{"formula": "ScAsSe₂Te", "case": "ultrathin sheet", "xc": "DFT (r2SCAN)", "remark": "doubtful", "ionisation energy [eV]": 6.6}
{"formula": "ScMn₂AlC", "sg": "P4/mmm, No. 123", "case": "NSP calculation", "xc": "WC", "remark": "doubtful: it includes the strain energy of another functional's geometry", "ΔE vs. FM start [meV per Mn atom]": 88.27}
{"formula": "Ta₂NbVO₁₀", "sg": "Pm, No. 6", "xc": "SevenNet-l3i5 (machine-learned potential)", "atomic volume [A^3/atom]": 14}
{"formula": "RbLiSn₂Cl₆", "sg": "P4/mmm, No. 123", "case": "external pressure of 3 GPa", "xc": "RPBE", "CBM effective mass [m0]": 0.18}